crystal	symmetry	theory	mean radius of the first coordination shell around the oxygen site [angstrom]
Sn4O5	C2/m, no. 12	DFT-PBEsol	2.339